First-principles data

| Crystal | Symmetry | Case | Theory | Remark | Result |
|---|---|---|---|---|---|
| C | #227 | defect pair of substitutional Mg and a C self-interstitial, charge -1, spin 1/2, about Cs symmetry, nucleus: C with 4 C at 1.49 to 1.56 Å, 2.25 Å from the atom with the most spin, mean of 2 alike | hybrid DFT (HSE06) | - | isotropic ¹³C hyperfine coupling a 34.0 MHz; axial ¹³C hyperfine coupling b (A∥ = a + 2b) 3.70 MHz; net spin on the atom (in its Voronoi cell) 0.030 electrons; net s spin on the atom (in its PAW sphere) 0.005 electrons; net p spin on the atom (in its PAW sphere) 0.016 electrons |
| CH₃CHNCH₃* → CH₃CNCH₃* + H* on Co/Si-terminated CoSi₂(110) | - | - | rev-vdW-DF2 | this method missed its lab check | activation barrier from the adsorbed reactant 0.36 eV; energy of the transition state relative to the gas-phase reactant -1.30 eV |
| silicon (100)-(2×1) surface with one NH₂ group and one hydrogen atom per dimer and the groups lined up on one side of the row | - | band of the antisymmetric Hf-N stretch of N bonded to two C and Hf (mixed with the rock of CH3 bonded to C; rock of CH3 bonded to N; one mode per cell) at the reacting site after the step N-H* + Hf(NEtMe)4 → N-Hf(NEtMe)3* + HNEtMe, cell covering 1.2 square nanometres | DFT (PBEsol) | the product may have lower forms | mean length of the stretching bonds 2.054 Å |
| hydroxylated (101) surface of α-cristobalite SiO₂, 4.9 OH nm⁻², all single silanols | - | reaction O-WF5* + H2 → O-WHF4* + HF (co-reactant's ligand exchange; following O-H* + WF6 → O-WF5* + HF; the grafted W is bonded to one O of the surface), cell cross-section 1.63 nm² parallel to the surface | transition-state theory on ωB97M-V//r2SCAN+rVV10 | r2SCAN+rVV10 missed its lab check on barriers | log10 of the rate of crossing the barrier in s⁻¹ (from the gas at 1 Torr, per free site, 100 °C) -20.6; log10 of the rate of crossing the barrier in s⁻¹ (from the gas at 1 Torr, per free site, 200 °C) -15.5; log10 of the rate of crossing the barrier in s⁻¹ (from the gas at 1 Torr, per free site, 300 °C) -12.2; log10 of the rate of crossing the barrier in s⁻¹ (from the gas at 1 Torr, per free site, 400 °C) -9.9 |
| extra Sn atom in H-free amorphous silicon oxycarbide with 9% C | - | EF = E_CBM − Eg/2 | DFT (r2SCAN) | not checked against measurements; the glass is a bond-switching model; no lower charge was tried | most stable charge state 0.00 e |
| an interstitial O2 molecule in amorphous In-Ga-Zn oxide (In:Ga:Zn = 2:1:3) | - | charge 0, as a triplet O2 molecule, with O bonded to Zn at 2.36 Å, Zn at 2.43 Å, and O bonded to Zn at 2.20 Å | DFT (r2SCAN) | a learned potential made the glass | O-O bond length 1.243 Å; highest harmonic wavenumber of the defect's atoms, with the host held 1321 cm-1; mean Bader charge of that O -0.21 e |
| elementary step (CH₃)₂NNH₂* + * → CH₃N(CH₂)NH₂* + H* on Co(0001) | - | - | harmonic transition-state theory on RPBE//rev-vdW-DF2 | - | log10 of the forward rate constant in s⁻¹ (200 °C) 3.6; log10 of the forward rate constant in s⁻¹ (300 °C) 5.1; log10 of the forward rate constant in s⁻¹ (400 °C) 6.3; log10 of the backward rate constant in s⁻¹ (300 °C, per site at unit coverages) 5.6; log10 of the reaction probability per collision from the gas (300 °C) -12.4 |
| amorphous ternary oxide containing gallium and zinc in a mole ratio of 1 to 2 | - | O atom (bonded to 2 Ga and 1 Zn; 2.78 Å from the defect) at an O vacancy holding two H (charge 0; as two H on metals; the missing O was bonded to 2 Ga and 1 Zn; nearest metals Zn at 1.7 Å, Ga at 2.3 Å, Ga at 2.3 Å, Zn at 3.4 Å and Ga at 3.4 Å) | LAK on r2SCAN geometries | such values missed their lab check; a learned potential made the glass | quadrupole coupling C_Q of ¹⁷O 4.57 MHz |
| clean (111) surface of rhodium | - | surface Rh atom (bonded to 9 Rh, and to C of the adsorbate; 0.1 Å above the adsorbate-free surface's top heavy atom) beside the adsorbed product of the step OMe* → O* + CH3* (earlier: OMe is adsorbed alone), adsorption density 1.01 nm⁻² | RPBE ΔSCF on r2SCAN+rVV10 geometries | the product may have lower forms | core-level Rh 3d5/2 binding energy (from the Fermi level, calibrated to one measured line) 307.08 eV; core-level Rh 3d5/2 binding-energy shift (relative to the substrate's own line) -0.14 eV |
| pristine (0001) facet of α-phase Al₂O₃ | - | Cl atom (in Cl5W; bonded to W, and to Al of the surface; Cl-W 2.87 Å, Cl-surface Al 2.23 Å) of reacted WCl6 (split into Cl5OW (with O from the slab, on Al) and Cl (on Al)), adsorption density 0.73 nm⁻² | HSE06 ΔSCF on r2SCAN+rVV10 geometries | its lab check passed, but had no case like this; other products may be lower | core-level Cl 2p3/2 binding energy (from the vacuum level of the adsorbate-free surface, calibrated to one measured line) 203.86 eV |
| wurtzite ZnO | #186 | N interstitial, net charge: +1, number of unpaired electrons: 2 | r2SCAN + T-matrix | not checked against measurements; the defect's scattering is probably a little low; a charged defect's resonance can depend on the cell's size; leaves out scattering by the defect's spin or reorientation; rough, as an atom is too loosely held to be harmonic | lowest resonant phonon-scattering frequency (sharp or broad, from the scattering phase shifts) 2.6 THz |
| amorphous ternary oxide containing gallium and zinc in a mole ratio of 1 to 1 | - | H atom (of a hydroxyl; nearest O at 0.985 and 1.78 Å; its O has Ga at 1.88 Å (which has 4 O), Zn at 1.99 Å (4 O)) at interstitial H (charge -1; as a hydroxyl; nearest metals Zn at 2.4 Å, Ga at 2.5 Å, Ga at 2.6 Å, Zn at 2.6 Å and Ga at 2.9 Å) | DFT (r2SCAN) | such values missed their lab check, which had only other elements; a learned potential made the glass; metals trap two of the electrons | quadrupole coupling C_Q of ²H 0.230 MHz; field-gradient asymmetry η 0.07 |
| hydroxylated anatase TiO₂(001) surface (4.7 terminal OH/nm²) | - | Br atom (in Br2HOTi; bonded to Ti; one of 2 alike) of the adsorbed product of the step O-TiBr3* + H2O → O-TiBr2(OH)* + HBr (earlier: TiBr4 binds at O-H and loses Br as HBr), adsorption density 0.78 nm⁻² | HSE06 ΔSCF on r2SCAN+rVV10 geometries | its lab check passed, but had no case like this; the real surface's full reconstruction is left out; the product may have lower forms | core-level Br 3d5/2 binding energy (from the vacuum level of the adsorbate-free surface, calibrated to one measured line) 74.35 eV |
| aqueous conversion of [WO(C2H3O2)(OH)2(H2O)2] (distorted octahedral, doublet, ligand bound by 1 carboxyl O) to [WO(C2H4O2)(OH)3] (trigonal bipyramidal, doublet, ligand bound by 1 carboxyl O, protonated at carboxyl O) | - | balanced by liquid water; ligand, in any protonation state: acetate | r2SCAN-D4/SMD//B3LYP-D4 with no outer waters | not checked against measurements | standard Gibbs energy change at 25 °C 9.4 kJ/mol |
| wurtzite AlN | - | substitutional Mn impurity at the Al site, q = -1, S = 5/2, approximately C_3v symmetry | DD-PBE0 on HSE06 geometries | - | net spin on all the Al atoms 0.13 electrons; net spin on all the Mn atoms 4.52 electrons; net spin on all the N atoms 0.35 electrons |
| Si2N2O | Cmc21 | sinoite structure, axes c < b < a, in shear on (001) along [110], other stresses relaxed | DFT (r2SCAN) | - | stiffness of the softest long-wavelength acoustic wave (at 26.2% shear strain) 46.6 GPa |